First-principles data

| compound | symmetry | system | functional | calculated bandgap energy [eV] |
|---|---|---|---|---|
| PtPdNi2Ge4 | Pm | (001)-plane biaxial strain: -2.4% | DFT (PBE) | 0.0 |